When W migration by the vacancy mechanism in ScAl (Pm-3m) (starting from W on Sc's site and a vacancy of Sc, whose lowest pair has W moved to Al's site) is calculated with RPBE on r2SCAN geometries (remark: not checked against measurements; the host rearranges differently round the pair and the lone vacancy), the solute–vacancy binding energy (positive = attractive) is 0.75 eV.
When potassium diffusion via vacancies in NiAl (Pm-3m) (substituting for Al, as a complex with a vacant Al site) is calculated with optB86b-vdW on r2SCAN geometries (remark: not checked against measurements; in the lowest pair an atom of Ni has filled the Al vacancy and left its own site empty), the solute–vacancy binding energy (positive = attractive) is 0.93 eV.
When silver diffusion via vacancies in MoC (P-6m2) (substituting for Mo, as a complex with a vacant Mo site) is calculated with RPBE on r2SCAN geometries (remark: not checked against measurements), the solute–vacancy binding energy (positive = attractive) is 0.98 eV.
We ran r2SCAN meta-GGA on chromium diffusion via vacancies in Ti2AlC (P6_3/mmc) (substituting for Al, as a complex with a vacant Al site) (remark: not checked against measurements) and found that its solute–vacancy binding energy (positive = attractive) is 0.05 eV.
When beryllium diffusion via vacancies in TaN (P-62m) (substituting for Ta, as a complex with a vacant Ta site) is calculated with RPBE on r2SCAN geometries (remark: not checked against measurements; may not be converged with the cell's size), the solute–vacancy binding energy (positive = attractive) is 0.39 eV.
We ran PBEsol on r2SCAN geometries on rhodium diffusion via vacancies in ZrSi2 (Cmcm) (substitutional on the Si site, bound to V_Si, lattice parameters c < a < b) (remark: not checked against measurements) and found that its solute–vacancy binding energy (positive = attractive) is -0.24 eV.
When silver diffusion via vacancies in NbSi2 (P6_222) (substituting for Si, as a complex with a vacant Si site) is calculated with RPBE on r2SCAN geometries (remark: not checked against measurements), the solute–vacancy binding energy (positive = attractive) is 0.22 eV.
When yttrium diffusion via vacancies in IrAl (Pm-3m) (substituting for Ir, as a complex with a vacant Ir site) is calculated with r2SCAN meta-GGA (remark: not checked against measurements; the ideal crystal is unstable in this method; may not be converged with the cell's size), the solute–vacancy binding energy (positive = attractive) is 0.45 eV.